DFT results

At the r2SCAN+rVV10 level, the band of the skeletal bend at CH bonded to two C and Hf (mixed with the skeletal bend at Hf bonded to 11 C and O; the highest in wavenumber of 3 such; 2 modes per cell) at the reacting site after the step O-H* + Hf(MeCp)2Me(OMe) → O-Hf(MeCp)2Me* + MeOH on α-cristobalite SiO2(101) with a single-silanol density of 4.9 nm⁻² (slab model with a cell area of 1.6 nm²) (remark: not checked against measurements; the product may have lower forms) shows an absolute IR intensity A per cell (E-field perpendicular to the surface) of 0.6 km/mol.
At the LAK on r2SCAN geometries level, an O atom (bonded to 1 In and 3 Zn; 2.66 Å from the defect) at an O vacancy holding one H (charge +1; as H on metal; the missing O was bonded to 1 In and 3 Zn; nearest metals Zn at 1.7 Å, In at 1.9 Å, Zn at 2.2 Å, Zn at 2.7 Å and In at 3.3 Å) in amorphous indium zinc oxide with an atomic In:Zn ratio of 1:2 (remark: such values missed their lab check; a learned potential made the glass) shows an oxygen-17 quadrupolar coupling C_Q of -3.14 MHz.